Calculations on TlInO₂ [Ima2, #46] with MACE-MPA-0 (machine-learned potential) yield a G_H of 17.69 GPa, a Young's modulus E in the Hill approximation of 45.80 GPa, a Hill-averaged Poisson ratio of 0.295, a v_L (polycrystal) of 2.873 km/s, a transverse acoustic velocity v_T in polycrystalline form of 1.550 km/s and a Θ_D (elastic) of 190.4 K.

With CHGNet 0.3.0 (machine-learned potential), we obtain for zincblende cadmium sulfide [F4̄3m, #216] a G_H of 5.52 GPa, a Young's modulus E in the Hill approximation of 15.87 GPa, an elastic stiffness constant C11 of 44.43 GPa, an elastic stiffness constant C12 of 39.89 GPa, an elastic stiffness constant C44 of 9.87 GPa and a Hill-averaged Poisson ratio of 0.436. Experimentally, CdS (P63mc) has a Young's modulus of 45 GPa. Experimentally, CdS (hexagonal, P63mc) has a shear modulus of 15 GPa (293 K, polycrystal average from single-crystal data) and a Poisson's ratio of 0.38 (polycrystal, 293 K).

With DFT-PBEsol, we obtain for LiNbIrAl [F4̄3m, #216] a G_H of 99.12 GPa, a Young's modulus E in the Hill approximation of 251.3 GPa, an elastic stiffness constant C11 of 263.6 GPa, an elastic stiffness constant C12 of 138.9 GPa, an elastic stiffness constant C44 of 135.3 GPa and a Hill-averaged Poisson ratio of 0.268.

Calculations on Pb₄SnS₃Se₂ [I4/mmm, #139] with PET-MAD-S 1.6 (machine-learned potential) yield a G_H of 25.18 GPa, a Young's modulus E in the Hill approximation of 64.98 GPa, an elastic stiffness constant C11 of 84.83 GPa, an elastic stiffness constant C12 of 54.28 GPa, an elastic stiffness constant C13 of 16.27 GPa and an elastic stiffness constant C33 of 121.6 GPa.